Computed values

According to r2SCAN50, Li2MgSiSe4 (I-4) has an average volume per atom of 23.3 Å³ per atom.